Computed values

formula & space group & case & method & remark & result \\
\hline
(100) Ge1 V5 surface & Cmmm & 8.2-Å-thick slab & HSE06 & - & density of states within about 0.2 eV of the Fermi energy 0.533 states/eV per atom \\
(100) Ge3 Ni1 Sr1 surface & I4mm & 6.5-Å-thick slab & HSE06 & doubtful & density of states within about 0.2 eV of the Fermi energy 0.355 states/eV per atom \\
In1 Sn1 & P-6m2 & - & LDA & - & density of states within about 0.2 eV of the Fermi energy 0.475 states/eV per atom; average v_F 12.75 10⁵ m/s \\
HfZrAg & I4mm & - & r2SCAN+D3(BJ)-ATM+SOC & - & density of states within about 0.2 eV of the Fermi energy 0.434 states/eV per atom; average v_F 4.521 10⁵ m/s \\
Ge3C & R-3m & (11-20) surface, 5.4 Å film & PBEsol & - & density of states within about 0.2 eV of the Fermi energy 0.125 states/eV per atom \\
(110) Ir2 Mg1 Y3 surface & P4/mmm & 9.8-Å-thick slab & r2SCAN & - & density of states within about 0.2 eV of the Fermi energy 0.675 states/eV per atom \\
ZrPdAg & P63/mmc & (11-20) surface, 7.1 Å film & PBEsol & doubtful & density of states within about 0.2 eV of the Fermi energy 0.910 states/eV per atom \\
(10-10) Al2 Fe3 Ge1 surface & P6₃/mmc & 12.6-Å-thick slab & PBEsol & - & density of states within about 0.2 eV of the Fermi energy 0.707 states/eV per atom; spin polarization ratio near the Fermi energy -45.09 %; maximum site-projected spin moment 2.143 μB \\
Ag2 Hf1 Zr1 & - & film with its surfaces parallel to the (110) planes, ~7 Å thick, outermost Zr replaced by Ti & PBEsol & - & density of states within about 0.2 eV of the Fermi energy 0.827 states/eV per atom; spin polarization ratio near the Fermi energy 13.00 %; maximum site-projected spin moment 0.956 μB \\
Fe1 Mn1 Pt1 Ti1 & F-43m & - & LDA & - & density of states within about 0.2 eV of the Fermi energy 0.557 states/eV per atom; average v_F 2.866 10⁵ m/s; spin polarization ratio near the Fermi energy 22.69 %; maximum site-projected spin moment 3.151 μB \\
(101) Au4 Er1 surface & I4/m & 3.5-Å-thick slab & PBEsol & - & density of states within about 0.2 eV of the Fermi energy 1.713 states/eV per atom; spin polarization ratio near the Fermi energy -85.49 %; maximum site-projected spin moment 2.534 μB \\
(110) Cu5 Rh2 surface & C2/c & 8.3-Å-thick slab & HSE06 & - & density of states within about 0.2 eV of the Fermi energy 0.386 states/eV per atom \\
Y2AgSe & Cmcm & - & optB86b-vdW & - & density of states within about 0.2 eV of the Fermi energy 0.549 states/eV per atom \\
(110) Al1 Ti2 W1 surface & Fm-3m & 8.9-Å-thick slab & HSE12 & - & density of states within about 0.2 eV of the Fermi energy 0.518 states/eV per atom \\
Ba1 Bi1 La1 & I4/mmm & - & PBEsol & - & density of states within about 0.2 eV of the Fermi energy 1.284 states/eV per atom; G_VRH 14.22 GPa; polycrystalline Young's modulus (Hill) 37.28 GPa; single-crystal elastic constant C11 50.61 GPa; single-crystal elastic constant C12 17.00 GPa; single-crystal elastic constant C13 26.93 GPa \\
CaZnIn4 & - & (110) film, about 13 Å thick (on the ordered crystal's own axes), with Li for the outermost Ca & HSE06 & - & density of states within about 0.2 eV of the Fermi energy 0.312 states/eV per atom \\
Ag1 Ca1 Ga1 Mg1 & F-43m & - & PBEsol & - & density of states within about 0.2 eV of the Fermi energy 0.471 states/eV per atom; average v_F 7.406 10⁵ m/s; G_VRH 21.78 GPa; polycrystalline Young's modulus (Hill) 57.29 GPa; single-crystal elastic constant C11 68.25 GPa; single-crystal elastic constant C12 43.33 GPa \\
(110) Mo1 Rh1 Ta1 Ti1 surface & F-43m & 6.6-Å-thick slab & HSE06 & - & density of states within about 0.2 eV of the Fermi energy 0.552 states/eV per atom \\
(100) Ge2 Ta3 surface & P4/mbm & 3.4-Å-thick slab & HSE06 & - & density of states within about 0.2 eV of the Fermi energy 0.650 states/eV per atom \\
1T-CoSe₂ & - & two-dimensional crystal, 1L & rVV10 & - & density of states within about 0.2 eV of the Fermi energy 1.011 states/eV per atom \\
(0001) Al1 Fe2 surface & P-3m1 & 5.1-Å-thick slab & PBEsol & - & density of states within about 0.2 eV of the Fermi energy 0.758 states/eV per atom; spin polarization ratio near the Fermi energy -4.61 %; maximum site-projected spin moment 2.322 μB; magnetocrystalline anisotropy energy (positive for an easy axis) 0.110 meV/atom; areal magnetocrystalline anisotropy energy density of the film (easy axis positive) 0.764 mJ/m²; M_orb for the most magnetic atomic species 0.059 μB \\
Cu1 In4 Pd5 & P4/mmm & - & SOGGA & - & density of states within about 0.2 eV of the Fermi energy 0.381 states/eV per atom \\
(10-10) Al1 Mg1 Y4 Zn2 surface & R-3m & 7.3-Å-thick slab & HSEsol & - & density of states within about 0.2 eV of the Fermi energy 0.790 states/eV per atom \\
(111) AuCu3-type UIr₃ surface & - & 6.9-Å-thick slab & MVS & - & density of states within about 0.2 eV of the Fermi energy 1.300 states/eV per atom \\